DFT results

Calculations on Sc$_{2}$Pt$_{2}$In (#127) with PET-OMat-S (machine-learned potential) yield a minimum optical phonon frequency ω$_{min}$ at the Γ point (imaginary modes negative) of -42.96 cm^-1.
Calculations on LaMoO$_{4}$ (#15) with GGA-PBEsol yield an electronic density of states near the Fermi level (within about 0.4 eV) of 0.362 states/eV per atom, a near-E$_{F}$ spin polarization of 62.72 % and a largest on-site spin moment of 0.487 Bohr magnetons.